At the DFT-r2SCAN level, orthorhombic YRhWO6 (space group #19) shows a theoretical energy gap of 0.84 eV.

According to DFT-r2SCAN, rhombohedral antimony arsenide (SbAs) (space group #166) has a formation energy per atom of 0.01 eV per atom.

According to DFT-r2SCAN, orthorhombic SrRh5As2 (space group #71) has a ρ of 9.27 g cm⁻³, a decomposition energy (negative if stable) of 28 meV per atom, an atomization energy per atom of 4.90 eV per atom and a DOS at the Fermi level of 0.51 per eV per atom.

According to DFT-r2SCAN, Ta4Cr5B8 (space group I4/m) has a bulk modulus B0 of 260 GPa.

At the DFT-r2SCAN level, tetragonal Tl2Ba2GeSe5 (space group #87) shows a formation energy per atom of -1.21 eV per atom.

At the r²SCAN+rVV10 level, triclinic LaY4BiO10 (space group #2) (nonmagnetic calculation) shows a ρ of 6.18 g cm⁻³ and an atomization energy per atom of 6.55 eV per atom.

According to r²SCAN+U, triclinic YTiO3 (space group #2) has a largest atomic magnetic moment of 0.68 Bohr magnetons, a magnetic polarization J of 0.00 T and an energy change from FM to the most stable non-FM ordering of -16.9 meV per magnetic atom. In experiments on YTiO3 (Pnma), the ordered moment is 0.77 μB (powder, for Ti, low temperature, neutron diffraction). In experiments on YTiO3 (phase not stated), the saturation moment per atom is 0.168 μB (single crystal, 4.2 K).

According to DFT-HSE06, cubic NbSi4N7 (space group #216) has a theoretical energy gap of 2.35 eV.

At the r²SCAN+rVV10 level, ScTaO3S (space group C2/m) shows a formation energy per atom of -2.97 eV per atom.

At the r²SCAN+DMFT at 600 K with a fixed double counting, paramagnetic level, tetragonal YCoC (space group #131) (double counting: fixed, bands: r2scan, kelvin: 600) shows a DMFT gap in the paramagnetic phase of 0.0 eV, a largest PM-state long-lived site magnetic moment along one axis calculated with DMFT of 0.44 Bohr magnetons and a maximum DMFT instantaneous local moment √⟨m_z²⟩ of 1.46 Bohr magnetons. In the lab, YCoC (P42/mmc) shows a band gap of 0 eV (a metal, no gap).

According to DFT-r2SCAN, Ga8C (space group P21/m) has a theoretical energy gap of 0.00 eV.

According to DFT-r2SCAN, InRhVO6 (space group P-1) has a volume of 13.0 Å^3/atom.